According to PET-OMAD-S (machine-learned potential), HgZnTe2 [P3m1] (remark: without LO-TO splitting) has a highest zone-center phonon of 171 cm-1.